OH-terminated amorphous SiO2 (4.1 OH nm⁻²), band of the Si-O stretch of OH bonded to Si (mixed with the bend of OH bonded to Si; motion of the slab's own bonds; the higher in wavenumber of 2 such; one mode per cell) at the reacting site before the step O-H* + O-SiH3* → (O)2SiH2* + H2 (earlier: SiH3(NiPr2) binds at O-H and loses NiPr2 as HNiPr2), 1.5 nm² surface cell; rev-vdW-DF2 (remark: one small patch, and a learned potential made the glass); avg. bond length (stretching bonds): 1.609 angstrom